At the DFT (PBEsol) level, VMo3 (space group Fm-3m) shows a formation energy of -0.10 eV/atom. According to DD-RSH-CAM, CsKI2O6 (space group Pm, #6) (under biaxial strain of +0.75% in the (001) plane) has a computed smallest direct gap of 5.869 eV.